First-principles data

Crystal  Space group  System  Theory  Atomic volume [A^3/atom]
Hf2TiS6  P-3m1  -1% biaxial strain in the (0001) plane  MACE-MPA-0+D3(BJ) (machine-learned potential)  20
triclinic CaZrPbO₅  P-1  -  r2SCAN  14